NbGa3(001)/cubic La(100) junction by r2SCAN+rVV10 => work of separation (WoS) 2.66 J m⁻², minimum interfacial distance 3.08 Å, Φ(NbGa3) − Φ(La) 1.81 eV
1L-MgCl2/1L-GeBi2Te4 by r2SCAN+rVV10 => E_bind 10.2 meV Å⁻², vertical distance between the layers 3.56 Å, interface dipole potential step -0.118 eV